- BaAgAuF12 in Pmm2: r²SCAN+D3(BJ) (remark: doubtful: the cell and its end members may not have kept one structure) ΔE_mix vs. P-4m2 BaAu2F12 and P-4m2 BaAg2F12 -0.916 meV/atom